According to PBEsol ΔSCF on r²SCAN+rVV10 geometries, a surface Ir atom (bonded to 9 Ir, and to C and Co of the adsorbate; 0.3 Å above the adsorbate-free surface's top heavy atom; one of 2 alike) beside reacted dicobalt hexacarbonyl tert-butylacetylene (split into C10H9Co2O4 (on Ir), 2 × CO (on Ir) and H (on Ir)) on pristine Ir(111) (surface coverage 0.63 nm⁻²) (remark: its lab check passed, but had no case like this; other products may be lower) has an Ir 4f7/2 binding energy (referenced to the Fermi level, calibrated to one measured line) of 60.99 eV and an Ir 4f7/2 relative binding energy (substrate line set to zero) of 0.19 eV.